Calculated properties

We ran MGGAC on Ga7P6As (R3m) and found that its CBM effective mass is 0.34 m_e. When Ba2 O6 S1 Sr1 (Fm-3m) is calculated with optB88-vdW, the CBM effective mass is 0.51 m_e. When Al1 Li1 Mg2 O4 (I-42m) is calculated with TASK, the CBM effective mass is 0.46 m_e. We ran EV93 on Al2GeSe (I-42d) and found that its CBM effective mass is 0.40 m_e. We ran PBEsol on Ba2Mg2Te3Se (Pm) (remark: doubtful) and found that its CBM effective mass is 0.52 m_e. We ran r2SCAN on Ca4 H1 I1 P2 (R-3m) and found that its CBM effective mass is 0.60 m_e. We ran r2SCAN on Li2 S2 Sc1 Se2 Y1 (P2/m) (remark: doubtful) and found that its CBM effective mass is 0.54 m_e. We ran HSE06 on As4 Cd4 Cs1 K2 Rb1 (C2/m) and found that its CBM effective mass is 0.04 m_e. When ordered CdS0.2Se0.8 (I-4m2) is calculated with SOGGA, the CBM effective mass is 0.06 m_e. When Al2WO6 (P-31m) is calculated with TASK, the CBM effective mass is 2.09 m_e. We ran PBEsol on H1 La1 S1 (P6_3/mmc) and found that its CBM effective mass is 0.41 m_e. We ran BEEF-vdW on BAl3P3As (Pmm2) and found that its CBM effective mass is 0.42 m_e. When Li1 Na1 Pb1 Se4 Zn1 (Pc) is calculated with vdW-DF3-opt2, the CBM effective mass is 0.19 m_e. When As1 Ga6 P3 Sb2 (P1) is calculated with LMBJ (remark: doubtful), the CBM effective mass is 0.22 m_e. We ran r2SCAN on Ag1 Na1 Te1 (F-43m) and found that its CBM effective mass is 0.11 m_e. We ran r²SCAN+SOC on Ge1 Mg2 Se4 (I-42m) and found that its CBM effective mass is 0.74 m_e.